Within rev-vdW-DF2 on r2SCAN+rVV10 geometries, one Si atom on free-standing monolayer h-BN with a vacancy cluster of one B and its three nearest neighbours (remark: r2SCAN+rVV10 missed the one such barrier measured; bonds of the sheet break open; only between two bound sites, not for getting free; leaving the opening costs more; partly strain, at r2SCAN+rVV10's lattice constant) is found to have a barrier to pass through the sheet from where it lands of 1.54 eV.

Within RPBE, Cl diffusion along the Σ5 (001) twist grain boundary in bcc Mo (remark: the same calculation in r2SCAN missed its lab check) is found to have a migration barrier of the pair of substitutional Cl and a vacancy on Mo sites (along [310]) of 1.44 eV, a migration barrier of the pair of substitutional Cl and a vacancy on Mo sites (along [-130]) of 1.44 eV, a migration barrier of the Cl interstitial or interstitialcy (along [310]) of 1.30 eV and a migration barrier of the Cl interstitial or interstitialcy (along [-130]) of 1.30 eV.

A Mg_Nb center in NbAl3 (niobium trialuminide) in I4/mmm, No. 139 (chemical potentials bounded by the elemental phases or spontaneous vacancy formation, competing compounds not considered) was studied in PBEsol on r2SCAN geometries (remark: not checked against measurements), where its solution energy (Nb-rich, Mg from bulk Mg) equals 2.61 eV and its solution energy (Al-rich, Mg from bulk Mg) equals 0.91 eV.

Within HSE06 on r2SCAN geometries, an O atom (bonded to 3 Ga; 1.77 Å from the defect) at interstitial H (charge -1; as a hydroxyl; nearest metals Ga at 2.4 Å, Ga at 2.5 Å, In at 2.6 Å, Ga at 3.0 Å and Ga at 3.1 Å) in amorphous indium gallium oxide with an atomic In:Ga ratio of 1:5 (remark: such values missed their lab check; a learned potential made the glass; metals trap two of the electrons, and in HSE06 such forms are almost never as stable as charge +1) is found to have a quadrupole coupling C_Q of ¹⁷O of 4.42 MHz.

A lattice In atom given an initial recoil energy in InP (indium monophosphide) in F-43m, No. 216 (PKA bonded to 4 P, 144-atom supercell, T = 0 K, recoil about 3° off [-1-1-1] and 68° from the direction to a bonded neighbor, impact parameter 2.2 Å with the P atom 4.4 Å ahead, single trajectory at a PKA energy of 10.9 eV) was studied in r2SCAN molecular dynamics, where its number of vacant In sites left equals 1, its number of vacant P sites left equals 0.00, its number of atoms left out of place (interstitial, shifted or on another element's site) equals 1, its number of atoms that took a like atom's site equals 0.00 and its final distance of the struck atom from its site equals 5.0 Å.

Within r²SCAN, the 14 O atoms (those within 4 Å of the defect) at an O vacancy holding one H (charge -1; as H on metal; the missing O was bonded to 2 In and 2 Ga; nearest metals In at 1.9 Å, Ga at 1.9 Å, Ga at 2.1 Å, In at 2.6 Å and Ga at 3.5 Å) in amorphous In-Ga oxide (In:Ga = 2:1) (remark: not checked against measurements; a learned potential made the glass; metals trap two of the electrons, and in HSE06 such forms are almost never as stable as charge +1; without the cell's charged background, about 0.2 eV higher per unit of positive charge) is found to have a mean initial-state O 1s binding-energy shift (relative to the same atoms without the defect) of -0.21 eV.

(111) cleavage through a layer of substitutional Ag on Cu sites in Cu (copper) in Fm-3m, No. 225 (Ag coverage of the plane 18.09 atoms nm⁻² or 1 per primitive 1×1 cell, no net cell charge, cleavage through a 2.06 Å interlayer gap) was studied in r²SCAN (remark: not checked against measurements), where its change in the rigid work of separation per Ag atom (from the pure crystal's) equals -0.36 eV, its peak traction (in rigid separation) equals 14.4 GPa and its relative change in the peak traction (from the pure crystal's) equals -34.9 %.

Within HSE, a Cl_i center in bixbyite lanthanum sesquioxide (remark: a lower state may be missing; r2SCAN misplaces the host's 4f levels; the host's gap may be too narrow; the guest may have taken a host atom's site; this method missed its lab check) is found to have a transition level above valence band (+1/-1) of 1.26 eV and a transition level below conduction band (+1/-1) of 3.68 eV.

Within HSE, In_Al point defect close to the interface of amorphous Al2O3 on amorphous InGa3Zn2O8 (2.3 Å from interface 2 in a-Al2O3, coordinated by 4 O) (remark: one site in one model; a metastable level; this method missed its lab check) is found to have a transition level above valence band of amorphous InGa3Zn2O8 (+1/0) of 1.11 eV, a transition level below conduction band of amorphous InGa3Zn2O8 (+1/0) of 1.75 eV, a transition level above valence band of amorphous Al2O3 (+1/0) of 0.78 eV and a transition level below conduction band of amorphous Al2O3 (+1/0) of 4.66 eV.

Within r²SCAN, an O atom (bonded to 1 In and 3 Ga; to 1 In and 2 Ga without the defect; 2.50 Å from the defect) at an O vacancy holding one H (charge +1; as H on metal; the missing O was bonded to 3 Ga; nearest metals Ga at 1.7 Å, Ga at 1.9 Å, Ga at 2.2 Å, In at 3.2 Å and Ga at 3.7 Å) in amorphous indium gallium oxide with an atomic In:Ga ratio of 1:2 (remark: such values missed their lab check; a learned potential made the glass; includes a lasting rearrangement of the glass) is found to have a quadrupole coupling C_Q of ¹⁷O of 2.04 MHz and a field-gradient asymmetry η of 0.81.

Within r2SCAN on HSE06 geometries, the Mn_Ga–P_N center in wurtzite gallium mononitride in P63mc, No. 186 (charge +1, spin 3/2, about Cs symmetry, nucleus: Ga with 4 N at 1.92 to 1.98 Å, 2.89 Å from the atom with the most spin, mean of 2 alike) is found to have a net spin on the atom (in its Voronoi cell) of 0.006 electrons.

S on As's site next to Si on As's site in zinc-blende GaAs in F-43m (charge 0) was studied in r²SCAN (remark: such values missed their lab check, which had only other elements; one k-point can split like atoms by about 0.3 eV), where its initial-state Ga 2p binding-energy shift from the perfect crystal (one atom 1.4 Å from the defect's centre) equals 0.02 eV, its initial-state Ga 2p binding-energy shift from the perfect crystal (mean over 2 atoms 3.1 Å from the defect's centre) equals -0.48 eV, its initial-state Ga 2p binding-energy shift from the perfect crystal (mean over 2 atoms 3.2 Å from the defect's centre) equals 0.51 eV, its initial-state Ga 2p binding-energy shift from the perfect crystal (one atom 4.2 Å from the defect's centre) equals -0.46 eV and its initial-state Ga 2p binding-energy shift from the perfect crystal (one atom 4.3 Å from the defect's centre) equals 0.52 eV.